Mn5Ge2Si in Cmcm
functional: DFT-r2SCAN
E_form: -0.3 eV per atom

ClOV in No. 59
functional: r2SCAN+U+rVV10
E_form: -2.1 eV per atom
experimental value: formation enthalpy = -144 kcal/mol (298 K)

N3YZn3 in No. 194
functional: DFT-HSE06
E_form: -0.5 eV per atom

AuLaSSe in No. 57
functional: r2SCAN+rVV10
E_form: -1.5 eV per atom

CoF6Tl3 in No. 166
functional: r2SCAN+U
E_form: -2.1 eV per atom

CuInMnNi3 in No. 160
functional: DFT-r2SCAN
E_form: -0.1 eV per atom

β-Sb2Zr
functional: DFT-r2SCAN
E_form: -0.6 eV per atom

CoF4K in No. 36
functional: DFT-r2SCAN
E_form: -2.5 eV per atom

BaCl4Sr in No. 174
functional: r2SCAN+rVV10
E_form: -3.0 eV per atom

BaIrIn4 in Pmma
functional: DFT-r2SCAN
E_form: -0.5 eV per atom

CuLaPt in No. 62
functional: DFT-r2SCAN
E_form: -0.8 eV per atom

CuSnF3 in R3m
functional: rev-vdW-DF2
E_form: -1.8 eV per atom

Rb3Bi2Br9 in P1
functional: DFT-r2SCAN
E_form: -1.4 eV per atom

AsNTh in No. 129, ISPIN = 1
functional: DFT-r2SCAN
E_form: -1.5 eV per atom

RbMn4AsS3 in Amm2
functional: r2SCAN+rVV10
E_form: -1.0 eV per atom

ZrIrBi in F-43m
functional: r2SCAN+D4
E_form: -0.8 eV per atom

AgCuLi2O4 in No. 13, ISPIN = 1
functional: DFT-r2SCAN
E_form: -1.0 eV per atom

LuRbSe6Sn2 in No. 1
functional: r2SCAN+rVV10
E_form: -1.0 eV per atom

BaNpO3 in No. 62
functional: DFT-r2SCAN
E_form: -3.4 eV per atom

Cl2F2Th in No. 62
functional: r2SCAN+rVV10
E_form: -3.5 eV per atom

BrHg2O in No. 15
functional: r2SCAN+D4
E_form: -0.5 eV per atom

H3LuO3 in No. 176
functional: r2SCAN+D4
E_form: -2.1 eV per atom

NbMoCl8 in C2
functional: r2SCAN+rVV10
E_form: -1.4 eV per atom

RuIrF6 in R-3
functional: DFT-r2SCAN
E_form: -1.7 eV per atom

Ca3N in P63/mcm
functional: r2SCAN+rVV10
E_form: -0.7 eV per atom

BiIPt in No. 216
functional: r2SCAN+rVV10
E_form: -0.3 eV per atom

C2CoEu in No. 38
functional: DFT-r2SCAN
E_form: -0.2 eV per atom

Cd2O5U in No. 15
functional: DFT-r2SCAN
E_form: -2.3 eV per atom

CsTl2Br3 in P-3m1
functional: r2SCAN+rVV10
E_form: -1.3 eV per atom

PdPt2CuZn2 in P4/mmm
functional: DFT-r2SCAN
E_form: -0.5 eV per atom

BiI in No. 11
functional: r2SCAN+rVV10
E_form: -0.3 eV per atom
experimental value: BiI (C2/m): formation enthalpy = -13.33 kcal/mol (298 K)

Ca5Pt9Si4 in R-3m
functional: DFT-r2SCAN
E_form: -1.0 eV per atom